| compound | space group | system | method | remark | result |
|---|---|---|---|---|---|
| Sb6WO12 | R-3, No. 148 | - | DFT (PBEsol) | - | mean electronic relative permittivity 5.878; long-wavelength refractive index (mean over directions) 2.424; birefringence (extraordinary less ordinary index) 0.095 |
| NbSi2 | Cmcm, No. 63 | +2.4% biaxial strain parallel to (001), zero out-of-plane strain | DFT-LDA | - | density of states within about 0.2 eV of the Fermi level 0.447 states/eV per atom |
| Hf2Ge | I4/mcm | -1% uniaxial strain along [110] | PET-MAD-S 1.6 (machine-learned potential) | without LO-TO splitting | highest zone-center phonon 234 cm⁻¹ |
| Ti3VC2 | R-3m | on the lattice of Ti3TaC2 | DFT (PBEsol) | - | resistivity from phonons at 300 K (in the basal plane) 48.43 μΩ cm; resistivity from phonons at 300 K (along c) 54.21 μΩ cm; electron-phonon coupling constant λ 0.441; electrons' mean free path at 300 K 3.112 nm |
| Ga4Se5S | Cm, No. 8 | - | r2SCAN meta-GGA | - | volume 27.2 Å³ per atom |
| GaGe2Sb | I-42d | - | MS2 | - | density of states within about 0.2 eV of the Fermi level 0.016 states/eV per atom |
| Zn5Au | P-62m, No. 189 | under 5 GPa pressure | HSE06 hybrid DFT | - | volume 14.4 Å³ per atom |
| Al3Zr3Si2C4 | P-3m1, No. 164 | - | DFT (PBEsol) | without LO-TO splitting | highest zone-center phonon 656 cm⁻¹ |
| ZnPd2Ba | R-3m, No. 166 | - | BEEF-vdW | - | formation energy -0.61 eV per atom |
| Sn3Cu2 | P-3m1, No. 164 | - | PBEsol+D3(BJ) | - | volume 19.7 Å³ per atom |
| SnAlHf4C2 | P-6m2, No. 187 | - | r2SCAN meta-GGA | - | phonon-limited resistivity at 300 K 17.1 μΩ cm |
| Ga4Te3Se3 | P1, No. 1 | under 6 GPa pressure | DFT (PBEsol) | - | lowest optical phonon at the zone centre (negative if imaginary) 40.21 cm⁻¹ |
| AgCu2InS4 | I-42m | - | HSE06 hybrid DFT | - | computed band gap 0.00 eV |
| CdZrN2 | R-3m | - | HSE06 hybrid DFT | - | computed band gap 2.68 eV |
| Sr3GeO5 | P-43m, No. 215 | - | DFT-LDA | - | computed smallest direct gap 2.298 eV |
| AlNiRuZr | F-43m, No. 216 | - | DFT (PBEsol) | - | density 7.907 g/cm³; mean distance to the nearest neighbour 2.666 Å; lattice constant a 6.158 Å; mean distance from the Zr site to its 8 nearest neighbours 2.666 Å |
| Hg4MgSe5 | R3m, No. 160 | - | DFT (PBEsol) | without LO-TO splitting | highest zone-center phonon 279 cm⁻¹ |
| SnRuLu | P4/nmm, No. 129 | cell parameters taken from LaRuSn | LAK | - | density of states within about 0.2 eV of the Fermi level 0.703 states/eV per atom |
| Zr3S4Te2 | P-3m1, No. 164 | biaxially strained by -0.5% in the (0001) plane | r2SCAN+rVV10 | without LO-TO splitting | highest zone-center phonon 326 cm⁻¹ |
| Rb3KNa4S4 | I4mm | - | MACE-MPA-0 (machine-learned potential) | - | transverse speed of sound in a polycrystal 2.036 km/s; elastic Debye temperature 223.1 K |
| BiCsSeTe | R3m, No. 160 | - | r2SCAN+D3(BJ) | - | volume 36.9 Å³ per atom |
| L21 GaFe2Mn | Fm-3m, No. 225 | - | HSEsol | not the ground state; doubtful | volume 13.5 Å³ per atom |
| CdSr2P2 | Cmc2_1, No. 36 | - | HSE06 hybrid DFT | - | computed smallest direct gap 1.618 eV |
| GaTi4Si | I422, No. 97 | - | DFT (PBEsol) | without LO-TO splitting | highest zone-center phonon 403 cm⁻¹ |